Simulation summary

| Crystal | Space group | Method | Density [g/cm³] | Energy above competing phases [meV/atom] | States at Fermi level [per eV per atom] |
|---|---|---|---|---|---|
| KSmCu₂As₂ | P3̄m1, no. 164 | r²SCAN | 5.81 | -14 | 0.16 |